Calculated properties

Boltzmann equation in PET-MAD, on a structure that the potential relaxed and DFT didn't run on HfSnO4 in P2/m, temperature: 300 finished: orientationally averaged κ_ph at T = 300 K from the BTE with MLIP force constants = 19.70 W/(m K), lattice thermal conductivity along the most conductive direction at 300 K from the Boltzmann transport equation with a machine-learned potential = 25.03 W/(m K), smallest principal value of the MLIP-based BTE lattice thermal conductivity tensor at 300 K = 15.25 W/(m K), lattice thermal conductivity anisotropy ratio κ_max/κ_min at 300 K (BTE, machine-learned potential) = 1.64, direction-averaged LTC in the isotopically pure limit at 300 K (MLP-based phonon BTE) = 20.07 W/(m K), mode-averaged relative phonon linewidth ⟨Γ/ω⟩ (MLFF + BTE, 300 K) = 1.09 %
r²SCAN run on BaNi2P8 in Imm2 finished: ΔE_f = -0.4 eV/atom